Computed values

When NiCo<sub>2</sub>Ir (Pmm2) is calculated with PET-OMat-S (machine-learned potential) (remark: without LO-TO splitting), the maximum zone-center phonon frequency (no LO-TO splitting) is 261 cm⁻¹.
We ran GFN1-xTB (tight binding) on δ′-Ti<sub>2</sub>N (+1.6% biaxial strain in the (001) plane) and found that its E(ε) − E(0) is 3.924 meV/atom and its mean in-plane stress (negative in compression) is 2.980 GPa.